Calculated properties

With DFT-PBEsol, we obtain for an isolated sheet of InBi2SbS6 an effective mass of electrons of 0.19 m_0.

Calculations on cubic perovskite lanthanum aluminate (under +1.12% shear between [001] and [110]) with DFT-r2SCAN yield an effective mass of electrons of 0.55 m_0.

Calculations on rhombohedral ordered In0.5Ga0.5Se (#160) with LAK yield an effective mass of electrons of 0.15 m_0.

Calculations on rhombohedral ZnCaSeTe (#160) with DFT-PBEsol yield an effective mass of electrons of 0.13 m_0.

Calculations on monoclinic TiZr2HfO8 (#6) ((001)-plane biaxial strain: +3%, cell clamped out of plane) with DFT-PBEsol yield an effective mass of electrons of 1.27 m_0.

With DFT-r2SCAN, we obtain for monoclinic SnGeSiSe6 (#9) an effective mass of electrons of 0.39 m_0.

With DFT-r2SCAN, we obtain for orthorhombic TiSi2O6 (#21) (biaxial ε∥ = -1.5%, (001) plane) (remark: doubtful) an effective mass of electrons of 3.79 m_0.

With DFT-PBE, we obtain for tetragonal SnPbK2Br6 (#123) (under 0.5 GPa) an effective mass of electrons of 0.17 m_0.

Calculations on monoclinic VTaO5 (#10) (under 15 GPa) with DFT-PBEsol (remark: doubtful) yield an effective mass of electrons of 0.90 m_0.

Calculations on cubic InI (indium(I) iodide) (#221) with DFT-r2SCAN yield an effective mass of electrons of 0.29 m_0.

With DFT-r2SCAN, we obtain for orthorhombic GeTi2O6 (#21) (remark: doubtful) an effective mass of electrons of 1.56 m_0.

With vdW-DF-cx, we obtain for monoclinic Al5InN6 (#8) an effective mass of electrons of 0.32 m_0.

Calculations on orthorhombic ordered ZnSe0.6Te0.4 (#44) (under uniaxial strain of +2% in the [001] direction, other dimensions fixed) with PBE+D3(BJ) yield an effective mass of electrons of 0.08 m_0.

With DFT-PBE, we obtain for monoclinic Nb2TaAsO10 (#6) (under 2.5 GPa) an effective mass of electrons of 0.94 m_0.

With r²SCAN+D3(BJ), we obtain for monoclinic RuO4 (ruthenium tetroxide) (#15) (under 6 GPa) an effective mass of electrons of 3.72 m_0.

With GLLB-SC, we obtain for cubic In4HgMgS8 (#216) ((110)-plane biaxial strain: +4.5%, cell clamped out of plane) an effective mass of electrons of 0.11 m_0.